Calculated properties

1. Sc₂HfNbSi₂ [No. 115]: r2SCAN ρ 5.96 g/cc, E_hull (compound itself excluded from the hull) 78 meV atom⁻¹, E_coh 5.70 eV atom⁻¹, N(EF) 0.59 per eV per atom